* 2H-WSe2 [P63/mmc, #194], Cl-Re pair (ClSe–ReW), 2H polytype, at the measured lattice, charge 0, atom: Se with 1 Re at 2.44 Å and 2 W at 2.52 Å, 2.4 Å from the defect: PBEsol ΔSCF on r2SCAN geometries (remark: such values missed their lab check, which had only other elements) core-level Se 3d binding-energy shift (relative to the perfect crystal) 0.12 eV
* amorphous InGaO_x (In/Ga = 1/2), Ga atom (bonded to 4 O; 3.93 Å from the defect) at interstitial H (charge -1; as a hydroxyl; nearest metals Ga at 2.4 Å, Ga at 2.6 Å, In at 2.6 Å, Ga at 2.7 Å and In at 3.0 Å): LAK on r2SCAN geometries (remark: such values missed their lab check; a learned potential made the glass; metals trap two of the electrons, and in HSE06 such forms are almost never as stable as charge +1) quadrupole coupling C_Q of ⁷¹Ga 19.1 MHz
* the aqueous conversion of [Hf(H3SiO4)2(H2O)6]²⁺ (dodecahedral, singlet, ligand bound by 2 O, protonated at O ×6) to [Hf(H3SiO4)2(H2O)5]²⁺ (pentagonal bipyramidal, singlet, ligand bound by 2 O, protonated at O ×6), balanced by liquid water; ligand, in any protonation state: silicate: r2SCAN-D4/SMD//B3LYP-D4 with no outer waters (remark: not checked against measurements) standard Gibbs energy change at 25 °C -14.6 kJ/mol
* the aqueous cleavage of the Si-Si bond of SiF3-SiH2F (a cluster model of silicon) by F⁻, 3 further explicit waters, etchant at 1 mol/L, associative path: ωB97M-V/C-PCM//B3LYP-D4 (remark: this method missed its lab check; no saddle was found, so a constrained structure stands in for it) Gibbs energy of the first transition state relative to the separated reactants (Si-F forms, 25 °C) 25.6 kJ/mol, Gibbs energy of the third transition state relative to the separated reactants (Si-Si breaks, 25 °C) 32.3 kJ/mol
* gaseous GeF3(OH), name: trifluoro(hydroxy)germane: binary-encounter-Bethe (BEB) theory on Hartree-Fock orbitals with an ωB97M-V threshold (remark: this method missed its lab check) peak total electron-impact ionization cross section 6.62 Å²
* Si27C18O45H54 model of porous organosilicate glass (SiCOH) with two methyls for every three silicon atoms, reaction Si-O + CH3OH → Si-OCH3 + H-O of one molecule with one Si-O bond, product state for one representative 1.62 Å bond, attacked Si coordinated to 3 O and 1 C, leaving O coordinated to 2 Si at 139° to that bond: r2SCAN+rVV10 (remark: the glass is a bond-switching model) Bader charge of the attacked Si 3.14 e, Bader charge of the leaving O -1.45 e, Bader charge of the molecule's O -1.38 e, Bader charge of the transferred H 0.63 e
* ordered Mg0.5Zn0.5Se [P-4m2, #115], substitutional Re impurity at the Mg site (ReMg), ordered alloy, Re and Mg chemical potentials of 0 and 0 eV, respectively, referenced to the pure elements: r2SCAN+rVV10 with HSE06 band edges (remark: the defect may not keep this charge in a larger cell; an unsure finite-size correction; not checked against measurements) formation energy with Fermi level at valence band top (charge +4) 3.78 eV
* low-density amorphous InGaZnO4 (5.24 g/cm³), O atom (bonded to 1 In, 1 Ga and 1 Zn; 2.32 Å from the defect) at an O vacancy with one H 2.1 Å away (charge -1; as H on metal; the missing O was bonded to 2 Ga and 1 Zn; the metals nearest to the vacant site are Ga at 1.4 Å, Ga at 1.4 Å, Zn at 1.9 Å, Ga at 3.8 Å and In at 3.8 Å): DFT-r2SCAN (remark: such values missed their lab check; a learned potential made the glass; metals trap two of the electrons, and in HSE06 such forms are almost never as stable as charge +1) quadrupole coupling C_Q of ¹⁷O -7.09 MHz, field-gradient asymmetry η 0.68